Calculated properties

According to r2SCAN+rVV10, MnGeO3 (Pmma) (remark: not the ground state) has a lowest optical-branch frequency at the BZ center (negative for an imaginary mode) of -30.45 cm^-1.